KCuTe [P6_3/mmc] by DFT-r2SCAN -> formation energy from the elements -0.7 eV/atom
Zr12Ni13Si11 [Pm] by DFT-r2SCAN -> formation energy from the elements -0.9 eV/atom